DFT results

self-trapped holes (a peroxide at charge +2) in amorphous Ga-Zn oxide (Ga:Zn = 5:1), arithmetic mean over sites at the VB maximum by r2SCAN (remark: a learned potential made the glass; not checked against measurements, and a related check on crystals missed) -> charge-state transition level (0/2+) under the CBM 2.31 eV, charge-state transition level (0/2+) referenced to the VBM -0.10 eV
oxygen interstitial (O_i) in amorphous Ga-Zn oxide with Ga:Zn = 1:2, site adopting a peroxide structure at charge 0, where one O sits 1.94 and 1.94 Å from two Ga and the other 2.05 and 2.06 Å from two Zn by r2SCAN (remark: a learned potential made the glass; not checked against measurements, and a related check on crystals missed; the RPA puts such levels lower in energy; one site in one model; a lower form exists; includes a lasting rearrangement of the glass) -> charge-state transition level (2-/0) under the CBM 1.33 eV